When CuAlSeS (space group Cc, monoclinic) is calculated with PBEsol, the E_f is -0.72 eV atom⁻¹.

When CaPdAl6 (space group P4/mmm) is calculated with MS-PBEl, the E_f is -0.40 eV atom⁻¹.

We ran PET-OMat-S (machine-learned potential) on Sc2GeTe (space group R3m, rhombohedral) and found that its arithmetic mean of the Voigt and Reuss shear moduli is 33.62 GPa, its E_Hill is 85.94 GPa, its energy difference ΔE with respect to the P63/mmc phase is 80.97 meV/atom, its VRH Poisson's ratio is 0.278, its isotropic aggregate V_P is 4.653 km/s and its polycrystalline transverse sound velocity is 2.580 km/s.

When LaYNi8Ge2 (space group Immm) is calculated with MACE-MPA-0 (machine-learned potential), the atomic volume is 14.5 Å^3/atom.